r2SCAN+rVV10 predicts that Er(OH)2Br (P21/m) has a volume of 12.2 Å3/atom.
r2SCAN+U predicts that radium ytterbium manganese oxide (RaYb2Mn2O7) (No. 139) has a volume of 12.5 Å3/atom.
r2SCAN predicts that PdK2Te3O12 (No. 166) has a volume of 14.2 Å3/atom.
r2SCAN predicts that lanthanum yttrium nitride (LaY5N6) (No. 12) has a volume of 15.3 Å3/atom.
r2SCAN+rVV10 gives Sr3La2Pt4Zn2 intermetallic (No. 164) a volume of 26.9 Å3/atom.
r2SCAN predicts that Pt2ZrO6 (P-31m) has a volume of 11.5 Å3/atom.
r2SCAN+rVV10 gives titanium niobium sulfide (Ti2NbS6) (No. 12) a volume of 19.9 Å3/atom.
r2SCAN gives Al2MoO10Se2 (No. 62) a volume of 12.6 Å3/atom.
r2SCAN predicts that YNiAs2 (P4/nmm) has a volume of 18.3 Å3/atom.
r2SCAN predicts that Ca2LaNi9 intermetallic (No. 166) has a volume of 14.5 Å3/atom.
r2SCAN predicts that Ca8RhPt2 intermetallic (No. 8) has a volume of 29.7 Å3/atom.
r2SCAN predicts that zirconium titanium hydride (ZrTi2H4) (No. 227) has a volume of 9.6 Å3/atom.